According to ωB97M-V/SMD//B3LYP-D4 with no outer waters, the aqueous conversion of [Y(C6H6O7)(H2O)5]⁺ (square antiprismatic, singlet, ligand bound by 1 alcohol OH and 2 carboxyl O, protonated at carboxyl O and coordinated alcohol O) to [Y(C6H6O7)(H2O)6]⁺ (square antiprismatic, singlet, ligand bound by 2 carboxyl O, protonated at alcohol O and carboxyl O) (balanced by liquid water; ligand, in any protonation state: citrate) (remark: not checked against measurements) has a ΔG° at 25 °C of 11.7 kJ mol⁻¹.